DFT results

formula, symmetry, case, functional, result, experiment
tetragonal GeS2, "I-42d, tetragonal", -, MS-B86bl, calculated largest spacing between adjacent energy levels near the Fermi level 2.991 eV; calculated ε(lowest unoccupied) − ε(highest occupied) 2.991 eV, "GeS2 (amorphous, glass): optical gap = 3.2 eV (approximate)"
tetragonal Al2MgO4, "I4_1/amd, tetragonal", "As(Mg), 1 of 4 replaced", DD-r2SCANH, calculated largest spacing between adjacent energy levels near the Fermi level 3.713 eV; calculated ε(lowest unoccupied) − ε(highest occupied) 3.713 eV; total magnetic moment per cell 1 μ_B; max. atomic spin moment ms 0.439 μ_B, -
K2CaSnO4, P2/m, -, r2SCANh, calculated largest spacing between adjacent energy levels near the Fermi level 3.518 eV; calculated ε(lowest unoccupied) − ε(highest occupied) 3.518 eV, -
monoclinic Ge7Si5, "Pm, monoclinic", -, r2SCAN+rVV10, calculated largest spacing between adjacent energy levels near the Fermi level 0.589 eV; calculated ε(lowest unoccupied) − ε(highest occupied) 0.589 eV, -